Simulation summary

When a nanosheet of ordered Sn0.5Si0.5S0.5Se1.5 (isotropic in-plane strain of +2.4%) is calculated with LDA (remark: doubtful), the work function is 6.0 eV.
We ran PBE on a nanosheet of NiOCl (remark: doubtful) and found that its work function is 6.1 eV.
We ran PBEsol on a nanosheet of TaMoS4 and found that its work function is 6.0 eV.
We ran PW91 on a sheet of SnSeTe (remark: doubtful) and found that its work function is 5.1 eV.
We ran WC on a sheet of V2Te2P and found that its work function is 4.6 eV.
When a nanosheet of MgSiS3 is calculated with HSE06 (remark: doubtful: this k-mesh is coarse for a metal), the work function is 4.7 eV.
When a sheet of NbSe2 (+1.5% uniaxial strain in its plane, at right angles to a shortest lattice vector) is calculated with r2SCAN, the work function is 5.7 eV.
When a nanosheet of GeSb2Se4 (isotropic in-plane strain of +1.6%) is calculated with vdW-DF-cx (remark: doubtful), the work function is 5.0 eV.
When a nanosheet of TiReS4 is calculated with PBEsol, the work function is 5.8 eV.
When a nanosheet of ReSSe is calculated with PBE, the work function is 4.3 eV.
When a nanosheet of PdTaNbS6 (isotropic in-plane strain of +1%) is calculated with PW91, the work function is 5.5 eV.
When a nanosheet of C (isotropic in-plane strain of +1%) is calculated with revTPSS, the work function is 4.2 eV.